Cs2ZrO3 (Cmcm): calculated and measured properties

Density: calculated: r2SCAN0 5.22 g/cm³; HSE06 hybrid DFT 5.13 g/cm³; r2SCAN+rVV10 5.27 g/cm³; HSEsol 5.36 g/cm³; r2SCAN meta-GGA 5.15 g/cm³; GGA-PBE 5.01 g/cm³; PBE0 5.14 g/cm³ | measured: 5.2 g/cm³ (orthorhombic, theoretical (X-ray) density)